DFT results

one additional Cl atom incorporated in an amorphous W4N matrix (in one cell, at the highest saddle of the easiest endless path, with nearby atoms W 2.33, W 2.39, W 2.47, W 2.52, N 2.60, W 2.71, W 2.97 Å away, without zero-point energy) was studied in RPBE on rescaled r2SCAN geometries (remark: not checked against measurements; a most stable site has a host atom moved to another place, and a lower one may have been missed; an unconverged hop may be higher; for H in metallic glasses such barriers are mostly above the measured ones; a learned potential made the glass), where its activation energy for diffusion equals 2.99 eV.